First-principles data

Q: What does r2SCAN give for cleavage along the (10-10) plane of SiC (P6₃mc) (6H polytype, a cut that shares one atomic plane's atoms between the two sides, with Si and C outermost on both sides)?
A: The longitudinal elastic constant normal to the plane is 525 GPa.